First-principles data

At the DFT-r2SCAN level, an O vacancy near the interface of HfO2/SiO2 on the (001) surface of Si (2.6 Å into the amorphous SiO2 from interface 1, the upper (001) face of Si against SiO2, total charge 0, reaction: among the atoms of Si-Si + HF, a step that breaks F-H and forms Hf-O, O-Hf, Si-H and Si-F) (remark: one path at one site in one model; a more direct path may be much lower; the reactants have a lower arrangement; only H's modes are counted; not checked against measurements) shows a zero-point energy contribution to the forward reaction barrier for hydrogen (¹H) of -0.150 eV, a ZPE correction to the forward barrier (D) of -0.106 eV, a zero-point shift of the backward barrier, protium of -0.123 eV, a ZPE correction to the reverse activation energy (D) of -0.087 eV, a zero-point energy contribution to ΔE of reaction, with hydrogen of -0.028 eV and a ΔZPE of reaction for D of -0.020 eV. At the DFT-r2SCAN level, a Si dangling bond backed by two C and one N near the nitrided SiO2/4H-SiC(11-20) interface (0.6 Å into the 4H-SiC from interface 1, total charge 0, reaction: Si-H → H in one of that atom's back bonds) (remark: one path at one site in one model; the bonds that change differ from those named; only H's modes are counted; the same calculation in HSE06 missed its lab check) shows a zero-point energy contribution to the forward reaction barrier for hydrogen (¹H) of -0.056 eV, a ZPE correction to the forward barrier (D) of -0.040 eV, a zero-point shift of the backward barrier, protium of -0.086 eV, a ZPE correction to the reverse activation energy (D) of -0.061 eV, a zero-point energy contribution to ΔE of reaction, with hydrogen of 0.030 eV and a ΔZPE of reaction for D of 0.021 eV. At the DFT-r2SCAN level, regular zinc-oxygen bond near the interface of amorphous Al2O3 on amorphous InGa3Zn2O8 (0.5 Å into the amorphous InGa3Zn2O8 from interface 2, total charge 0, reaction: among the atoms of Zn-O + H2O, a step that breaks O-Al, Al-O and O-H and forms In-O, O-Al and O-H) (remark: one path at one site in one model; a more direct path may be much lower; only H's modes are counted, with one too many at the saddle; not checked against measurements) shows a zero-point energy contribution to the forward reaction barrier for hydrogen (¹H) of -0.095 eV, a ZPE correction to the forward barrier (D) of -0.067 eV, a zero-point shift of the backward barrier, protium of -0.094 eV, a ZPE correction to the reverse activation energy (D) of -0.067 eV, a zero-point energy contribution to ΔE of reaction, with hydrogen of -0.001 eV and a ΔZPE of reaction for D of -0.001 eV. At the DFT-r2SCAN level, missing O atom near the interface of amorphous HfO2 with amorphous InGaZnO4 (0.8 Å into the amorphous InGaZnO4 from interface 1, total charge +1, reaction: H in the O vacancy → the vacancy + H on a nearby anion) (remark: one path at one site in one model; may include a change elsewhere in the stack; only H's modes are counted; not checked against measurements) shows a zero-point energy contribution to the forward reaction barrier for hydrogen (¹H) of -0.067 eV, a ZPE correction to the forward barrier (D) of -0.048 eV, a zero-point shift of the backward barrier, protium of -0.185 eV, a ZPE correction to the reverse activation energy (D) of -0.131 eV, a zero-point energy contribution to ΔE of reaction, with hydrogen of 0.118 eV and a ΔZPE of reaction for D of 0.083 eV. According to DFT-r2SCAN, missing O atom near the interface of amorphous HfO2 with amorphous InGaZn4O7 (2.9 Å into the amorphous InGaZn4O7 from interface 2, total charge +2, reaction: H in the O vacancy + H on a nearby anion → the vacancy + H2) (remark: one path at one site in one model; the reactants have a lower arrangement; only H's modes are counted; not checked against measurements) has a zero-point energy contribution to the forward reaction barrier for hydrogen (¹H) of -0.131 eV, a ZPE correction to the forward barrier (D) of -0.093 eV, a zero-point shift of the backward barrier, protium of -0.032 eV, a ZPE correction to the reverse activation energy (D) of -0.023 eV, a zero-point energy contribution to ΔE of reaction, with hydrogen of -0.099 eV and a ΔZPE of reaction for D of -0.070 eV. According to DFT-r2SCAN, a regular O atom near the interface of amorphous Al2O3 on amorphous InGaZn4O7 (2.1 Å into the amorphous Al2O3 from interface 2, total charge +1, reaction: O-H → H on another O, sought towards the channel's middle) (remark: one path at one site in one model; the products have a lower arrangement; only H's modes are counted; not checked against measurements) has a zero-point energy contribution to the forward reaction barrier for hydrogen (¹H) of -0.132 eV, a ZPE correction to the forward barrier (D) of -0.093 eV, a zero-point shift of the backward barrier, protium of -0.138 eV, a ZPE correction to the reverse activation energy (D) of -0.098 eV, a zero-point energy contribution to ΔE of reaction, with hydrogen of 0.007 eV and a ΔZPE of reaction for D of 0.005 eV. At the DFT-r2SCAN level, a Ge dangling bond (backed by two Ge and one O) near the interface of SiO2 on Ge(001) (0.6 Å into the Ge from interface 1, total charge +1, reaction: Ge-H + H in a bond of the channel → bare Ge + H2) (remark: one path at one site in one model; an end point may not be fully relaxed; the path dips below its end; only H's modes are counted, with one too many at the saddle; not checked against measurements) shows a zero-point energy contribution to the forward reaction barrier for hydrogen (¹H) of -0.096 eV, a ZPE correction to the forward barrier (D) of -0.068 eV, a zero-point shift of the backward barrier, protium of -0.094 eV, a ZPE correction to the reverse activation energy (D) of -0.066 eV, a zero-point energy contribution to ΔE of reaction, with hydrogen of -0.002 eV and a ΔZPE of reaction for D of -0.001 eV. According to DFT-r2SCAN, V_O near the a-SiO2/a-InGaZnO4 interface, model 2 (3.4 Å into the amorphous InGaZnO4 from interface 2, total charge 0, reaction: the O vacancy + H2 → 2 H on its cations) (remark: one path at one site in one model; only H's modes are counted; not checked against measurements) has a zero-point energy contribution to the forward reaction barrier for hydrogen (¹H) of -0.106 eV, a ZPE correction to the forward barrier (D) of -0.075 eV, a zero-point shift of the backward barrier, protium of -0.063 eV, a ZPE correction to the reverse activation energy (D) of -0.045 eV, a zero-point energy contribution to ΔE of reaction, with hydrogen of -0.043 eV and a ΔZPE of reaction for D of -0.030 eV.